Computed values

crystal & symmetry & theory & remark & result \\
\hline
GePtS3Se & C2/m & PBEsol & without LO-TO splitting & highest optical phonon frequency at Γ 348 cm⁻¹ \\
AlZr4 & I4/m & PBEsol & - & lowest optical-branch frequency at the BZ center (negative for an imaginary mode) 42.07 cm⁻¹ \\